DFT results

With r2SCAN, we obtain for LiGeBiTe3 [P3m1] a lattice constant a of 4.319 Å and a lattice constant c of 10.79 Å.

Calculations on the (0001) surface of Rb2KAs [P6_3/mmc] (10.7-Å-thick slab) with r2SCAN yield an electron affinity of 1.53 eV.

With LC-ωPBE, we obtain for Al replacing In (site 2 of 5) in In5GaP3As3 [Pm] (1 out of 10) a calculated widest gap near the Fermi level of 5.863 eV and a calculated gap between filled and empty levels of 5.863 eV.

With LDA, we obtain for NbSiSb [P4/nmm] a calculated band gap of 0.00 eV.

With HSE06, we obtain for the (001) surface of Cu4ZrS4 [I-42m] (21.4-Å-thick slab) a calculated smallest direct gap of 2.694 eV.

Calculations on Ti2NbPt3 [Imma] with PET-OMat-S (machine-learned potential) yield a shear modulus (Hill average) of 87.29 GPa, a Young's modulus (Hill average) of 228.2 GPa, a Poisson's ratio (Hill average) of 0.307, a longitudinal speed of sound in a polycrystal of 4.818 km/s, a transverse speed of sound in a polycrystal of 2.541 km/s and an elastic Debye temperature of 336.8 K.

With PET-MAD-S 1.6 (machine-learned potential), we obtain for Cs2PdH6 [Fm-3m] a longitudinal speed of sound in a polycrystal of 2.168 km/s, a transverse speed of sound in a polycrystal of 1.016 km/s and an elastic Debye temperature of 125.3 K.

With PBEsol, we obtain for Re replacing In in chalcopyrite copper indium diselenide (1 out of 8) a calculated gap between filled and empty levels of 0.000 eV.

With LDA, we obtain for Zn replacing Sb (site 1 of 2) in GST124 [R3m] (1 out of 8) (remark: doubtful: it includes the strain energy of another functional's geometry) a substitution energy of -0.08 eV.

With MACE-MPA-0 (machine-learned potential), we obtain for a neutral N antisite on the As site (site 1 of 2) in In4NAs2Sb [R3m] (32-atom host supercell, chemical potentials taken from the elemental phases) a formation energy of 1.33 eV.

With HSE06, we obtain for Mn2ReCdGe2 [Cccm] a volume of 18.5 Å³/atom.

Calculations on the (110) surface of MgScPtAu [F-43m] (6.9-Å-thick slab) with PBEsol yield a surface energy of 1.24 J/m2.

Calculations on Au replacing Sb (3-fold site) in Sb2AsS2 [C2/m] (1 out of 12) with HSE06+D3(BJ) (remark: doubtful: it includes the strain energy of another functional's geometry) yield a substitution energy of 1.81 eV.

With LAK, we obtain for Zn substituting for Zr in cubic BaZrO3 [Pm-3m] (1 in 8) (remark: doubtful: the moment doesn't fit the electron count, so bands are partly filled on this k-mesh) a net spin moment of the cell of 1.852 μB and a largest spin moment on one atom of 0.198 μB.

Calculations on a neutral Ta vacancy (next to 1 Ta, 3 Ti and 12 V) in TiTa3V8 [P3m1] (simulation box of 36 atoms) with HSE06 yield a density of states within about 0.4 eV of the Fermi level of 0.763 states/eV per atom.

Calculations on VCr [Fd-3m] with optB86b-vdW yield a density of states within about 0.2 eV of the Fermi level of 0.940 states/eV per atom and a mean Fermi velocity of 4.575 10⁵ m/s.